Calculated properties

GGA-PBEsol run on Cd3Te2Cl2 (No. 199) (remark: doubtful: two programs disagree under PBEsol) finished: volume = 28.7 Å³ per atom